At the HSE06 level, an N atom (bonded to 1 Al at 1.89 Å and 3 Ga at 1.95 to 1.97 Å; 3.9 Å from the defect's centre; 6.1 Å into the Al0.25Ga0.75N from the interface at the N face (000-1) of Al0.25Ga0.75N) at interstitial H (charge -1; 4.8 Å into the Al0.25Ga0.75N from the interface at the N face (000-1) of Al0.25Ga0.75N) in a stack of Al$_2$O$_3$-covered Al$_{0.25}$Ga$_{0.75}$N(0001) (remark: one small model of the interface; the glass has partly ordered) shows a q$_{IAO}$(N) in the ground state of -0.91 e.